Simulation summary

Na3Mg2SbS6 [#12] by r²SCAN => calculated minimum direct band gap with spin-orbit coupling 1.51 eV
TlGd2CuS4 [#63] by r²SCAN => Cu 3d orbital occupancy per atom 9.7, occupied Cu 3d band centre relative to the VBM -1.96 eV, S 3p orbital occupancy per atom 4.7, occupied S 3p band centre relative to the VBM -3.03 eV